First-principles data

When KCrO2 (R-3m) is calculated with r²SCAN+U+rVV10, the conduction-band density of states effective mass is 3.35 mₑ, the closest approach in energy of the next band to the lowest conduction band in the vicinity of the CBM is 0.00 eV, the lightest principal electron mass is 2.02 mₑ, the heaviest principal electron mass is 3.89 mₑ, the energy separation to the next conduction band at the CBM is 0.31 eV and the m*_DOS,h is 6.35 mₑ.